formula	symmetry	theory	E_surf [J/m²]
(041) V6Fe12Ga5Ge surface	Cmmm	r2SCAN meta-GGA	2.28